Computed values

At the HSE level, Ba₂AlTaO₆ (Fm3̄m) (at 10 GPa) shows a calculated smallest direct gap of 4.858 eV.